First-principles data

We ran N12 on CuTi2Ge in P4/mmm and found that its average DOS within approximately ±0.2 eV of the Fermi level is 0.995 states/eV per atom and its average electron speed at the Fermi level is 2.540 10⁵ m/s.
We ran DFT-HSE06 on Ag5Ti in P-62m (in the ScAg5 lattice) and found that its average DOS within approximately ±0.2 eV of the Fermi level is 0.635 states/eV per atom.
We ran DFT-PBEsol on GaPd7 in Fm-3m (in the Pd7Sn lattice) and found that its average DOS within approximately ±0.2 eV of the Fermi level is 1.418 states/eV per atom.
We ran vdW-DF-C09 on Pd2Nb in Cmcm (in the NbNi2 lattice) and found that its average DOS within approximately ±0.2 eV of the Fermi level is 0.696 states/eV per atom.
We ran DFT-PBEsol on Al5N2As2Sb in R3m and found that its average DOS within approximately ±0.2 eV of the Fermi level is 0.261 states/eV per atom.
We ran rev-vdW-DF2 on In5Sr in P6/mmm (applied [11-20]–[0001] shear of +1.12%) and found that its average DOS within approximately ±0.2 eV of the Fermi level is 0.495 states/eV per atom.
When MoCoN2 in P63mc is calculated with WC, the average DOS within approximately ±0.2 eV of the Fermi level is 0.924 states/eV per atom, the spin polarization ratio near the Fermi energy is -48.15 % and the max. atomic spin moment ms is 1.988 Bohr magnetons.
We ran MGGAC on Ni5Cr in Cmmm and found that its average DOS within approximately ±0.2 eV of the Fermi level is 0.849 states/eV per atom, its spin polarization ratio near the Fermi energy is 3.95 % and its max. atomic spin moment ms is 2.482 Bohr magnetons.
We ran DFT (LDA) on LiRh2Zr in P4/mmm (applied [110]–[001] shear of +3.6%) and found that its average DOS within approximately ±0.2 eV of the Fermi level is 0.438 states/eV per atom, its average electron speed at the Fermi level is 5.180 10⁵ m/s, its E(ε) − E(0) is 4.411 meV per atom and its shear stress is 2.737 GPa.
When Zn3Hf in Pm-3m is calculated with DFT (LDA), the average DOS within approximately ±0.2 eV of the Fermi level is 0.592 states/eV per atom, the average electron speed at the Fermi level is 4.772 10⁵ m/s, the GH is 53.69 GPa, the aggregate Young's modulus Y (VRH) is 141.1 GPa, the single-crystal elastic constant C11 is 161.8 GPa and the single-crystal elastic constant C12 is 109.2 GPa.
When FeS in P4/nmm (+2% uniaxial strain along [100]) is calculated with HSE06+D3(BJ), the average DOS within approximately ±0.2 eV of the Fermi level is 0.272 states/eV per atom, the average electron speed at the Fermi level is 4.908 10⁵ m/s, the E(ε) − E(0) is 1.048 meV per atom and the σ (uniaxial, tension positive) is 0.731 GPa.
We ran DFT (LDA) on CuIr2Nb in P4/mmm and found that its average DOS within approximately ±0.2 eV of the Fermi level is 0.251 states/eV per atom and its average electron speed at the Fermi level is 5.120 10⁵ m/s.
We ran OFR2 on CuNiIr in I4mm and found that its average DOS within approximately ±0.2 eV of the Fermi level is 1.301 states/eV per atom and its average electron speed at the Fermi level is 2.623 10⁵ m/s.
When Cu3S2 in R32 is calculated with HISS, the average DOS within approximately ±0.2 eV of the Fermi level is 0.735 states/eV per atom.
We ran SCAN on Al2Pt4ScY in P-6m2 and found that its average DOS within approximately ±0.2 eV of the Fermi level is 0.524 states/eV per atom.
We ran DFT-r2SCAN on CuMoF6 in R-3 and found that its average DOS within approximately ±0.2 eV of the Fermi level is 0.534 states/eV per atom, its spin polarization ratio near the Fermi energy is 100 % and its max. atomic spin moment ms is 1.015 Bohr magnetons.